Calculated properties

## ordered Hf0.25Ti0.75Si [Pmn21]
GGA-PBE results
remark: doubtful: the average over energy may be far from the value at the Fermi level itself, and can even change the other way
density of states within about 0.4 eV of the Fermi level: 0.355 states/eV per atom

## MnFe2Ni9 [P4/mmm], +2.25% biaxial strain in the (001) plane
GGA-PBEsol results
density of states within about 0.4 eV of the Fermi level: 0.858 states/eV per atom
spin polarisation near the Fermi level: -36.12 %
largest spin moment on one atom: 3.271 μB
energy relative to the unstrained cell: 8.369 meV/atom
mean in-plane stress, positive in tension: 5.356 GPa

## NbMoSi4 [Cmme]
GGA-PBE results
density of states within about 0.4 eV of the Fermi level: 0.285 states/eV per atom

## FeNiO2 [P3m1]
AM05 results
density of states within about 0.4 eV of the Fermi level: 1.015 states/eV per atom
spin polarisation near the Fermi level: -65.53 %
largest spin moment on one atom: 3.674 μB

## CrTiTaN3 [P3m1]
GGA-PBE results
remark: doubtful
density of states within about 0.4 eV of the Fermi level: 0.786 states/eV per atom

## RuGe2 [Cmce], under biaxial strain of -2% in the (001) plane
GGA-PBEsol results
density of states within about 0.4 eV of the Fermi level: 0.586 states/eV per atom
energy relative to the unstrained cell: 5.055 meV/atom
mean in-plane stress, positive in tension: -2.115 GPa

## CoFePtNi9 [P4mm]
GGA-PBE results
density of states within about 0.4 eV of the Fermi level: 1.271 states/eV per atom
spin polarisation near the Fermi level: -61.27 %
largest spin moment on one atom: 2.869 μB

## Ge2GaSb3Se8 [C222]
GGA-PBEsol results
density of states within about 0.4 eV of the Fermi level: 0.343 states/eV per atom